DFT results

| Compound | Symmetry | Theory | Mean atomic volume [Å³/atom] |
|---|---|---|---|
| rhombohedral Cu2MgSn3S8 | #166 | r2SCAN+rVV10 | 20.1 |
| Na2Mg3I8 | R-3m | r2SCAN+rVV10 | 35.6 |